DFT results

crystal & symmetry & system & method & remark & result \\
\hline
B82 InNi2 & - & at 10 GPa & r2SCAN & doubtful: the average over energy may be far from the value at the Fermi level itself, and can even change the other way & DOS near E_F (about ±0.2 eV) 0.603 states/eV per atom \\
InBSb2 & R3m, no. 160 & at 1.5 GPa & r²SCAN+D4 & - & DOS near E_F (about ±0.2 eV) 0.168 states/eV per atom \\
Li3Sb & P4/mmm & - & LDA & - & DOS near E_F (about ±0.2 eV) 0.458 states/eV per atom; mean Fermi velocity ⟨v_F⟩ 5.468 10⁵ m/s \\
NbW2Si6 (niobium tungsten silicide) & C222, no. 21 & - & LDA & - & DOS near E_F (about ±0.2 eV) 0.248 states/eV per atom \\
GaCuSeTe & P-6m2, no. 187 & - & LDA & - & DOS near E_F (about ±0.2 eV) 0.221 states/eV per atom \\
Sr-In-Ag compound SrIn2Ag & P4/mmm, no. 123 & +1.5% uniaxial strain along [100] & PBEsol & - & DOS near E_F (about ±0.2 eV) 0.373 states/eV per atom; mean Fermi velocity ⟨v_F⟩ 6.728 10⁵ m/s; applied uniaxial stress (σ > 0 for tension) 0.793 GPa \\
TiWS2Se2 & P3m1, no. 156 & at 3 GPa & GFN1-xTB (tight binding) & - & DOS near E_F (about ±0.2 eV) 0.569 states/eV per atom \\
Fe-Co-Pd-Ni compound FeCoPdNi & Pmmm, no. 47 & - & RPBE & - & DOS near E_F (about ±0.2 eV) 0.668 states/eV per atom; degree of spin polarisation around E_F -58.56 %; largest single-site spin moment (m_max) 2.872 Bohr magnetons \\
GeSi3C3Sn & P3m1 & at 9 GPa & TPSS & - & DOS near E_F (about ±0.2 eV) 0.176 states/eV per atom \\
ThRu3Si2 & P6/mmm & - & PBEsol & - & DOS near E_F (about ±0.2 eV) 0.640 states/eV per atom; polycrystalline shear modulus in the Voigt-Reuss-Hill approximation 96.12 GPa; Hill Young's modulus E_H 250.4 GPa; C11 337.6 GPa; C12 106.5 GPa; C13 177.9 GPa \\
IrCo & P63/mmc & +2.4% biaxial strain in the (0001) plane & PBE & not the ground state & DOS near E_F (about ±0.2 eV) 1.479 states/eV per atom; mean Fermi velocity ⟨v_F⟩ 2.968 10⁵ m/s; degree of spin polarisation around E_F -19.32 %; largest single-site spin moment (m_max) 1.610 Bohr magnetons; E_strain 26.81 meV per atom; mean biaxial stress (tension positive) 12.91 GPa \\
TaNb2VN4 & R3m & - & PBE & - & DOS near E_F (about ±0.2 eV) 0.609 states/eV per atom \\
BeAu2SiC2 & P-6m2 & - & LDA & - & DOS near E_F (about ±0.2 eV) 0.365 states/eV per atom \\
Ti-Ir-Pd compound Ti4IrPd3 & P4/mmm, no. 123 & - & WC & - & DOS near E_F (about ±0.2 eV) 1.305 states/eV per atom \\
Sn2VS3Se3 & P3m1, no. 156 & -3.6% uniaxial strain along [1-100], other dimensions held & LDA & - & DOS near E_F (about ±0.2 eV) 0.253 states/eV per atom; degree of spin polarisation around E_F 50.34 %; largest single-site spin moment (m_max) 1.029 Bohr magnetons \\
VMoC (vanadium molybdenum carbide) & P3m1, no. 156 & +0.5% biaxial strain in the (11-20) plane & optB88-vdW & - & DOS near E_F (about ±0.2 eV) 0.510 states/eV per atom; mean Fermi velocity ⟨v_F⟩ 4.424 10⁵ m/s \\